DFT results

When MgZn3Te4 (P-43m) is calculated with SevenNet-l3i5 (machine-learned potential), the enthalpy of mixing ΔH_mix from the F4̄3m end members ZnTe and MgTe is 7.928 meV per atom.
We ran WC on ordered Mg₀.₅Zn₀.₅Te (P4̄m2) (remark: doubtful: it includes the strain energy of another functional's geometry) and found that its enthalpy of mixing ΔH_mix from the F4̄3m end members ZnTe and MgTe is 19.91 meV per atom.